DFT results

Compound & Symmetry & Case & Method & Remark & Result \\
\hline
ordered AlP$_{0.5}$Sb$_{0.5}$ & R3m & (0001) plane strained biaxially by -1.6% & DFT (PBEsol) & - & volume 24.1 Å³/atom \\
LaOs3Sn2 & P6/mmm & - & r2SCAN+rVV10 & - & calculated band gap 0.00 eV \\
Hf$_3$SiO$_8$ & P2/m & under an applied pressure of 3 GPa & LAK & - & volume 11.3 Å³/atom \\
WReTe$_4$ & - & freestanding sheet & r2SCAN meta-GGA & - & density of states within about 0.2 eV of the Fermi level 0.314 states/eV per atom \\
ordered Hf$_{0.5}$Ti$_{0.5}$O$_2$ & P-4m2 & - & DFT (PBEsol) & without LO-TO splitting & top optical phonon 701 cm-1 \\
MgGe$_2$ZrO$_5$ & P3m1 & +1.5% biaxial (0001) strain at constant perpendicular cell length & r2SCAN+rVV10 & - & mean distance to the nearest neighbour 2.035 Å; shortest distance from Ge to its first shell of neighbours 2.057 Å; longest distance from Ge to its first shell of neighbours 2.061 Å \\
ordered Sn$_{0.25}$Si$_{0.75}$C & P-43m & -1.6% uniaxial deformation along [111] & GFN1-xTB (tight binding) & doubtful & hole mass (harmonic mean over directions) 1.115 m_e \\
Ge$_2$SbGaTe$_5$ & P3m1 & -4.5% biaxial (0001) strain at constant perpendicular cell length & rev-vdW-DF2 & - & mean distance to the nearest neighbour 2.862 Å; shortest distance from Te to its first shell of neighbours 2.727 Å; longest distance from Te to its first shell of neighbours 3.125 Å \\
HfCoIr2Si4 & Pm & +3% biaxial strain in the (001) plane, other dimensions held & DFT (PBE) & - & density of states within about 0.2 eV of the Fermi level 0.347 states/eV per atom \\
2H-AgCoO$_2$ & - & - & PET-OMat-S (machine-learned potential) & without LO-TO splitting & top optical phonon 655 cm-1 \\
SnGeSi$_2$O$_8$ & P1 & (001) plane strained biaxially by +1.5% & HSE06@PBE & - & calculated band gap 4.89 eV \\
Mn$_3$NiAs$_2$O$_9$ & C2 & - & PBE+U & - & volume 13.1 Å³/atom \\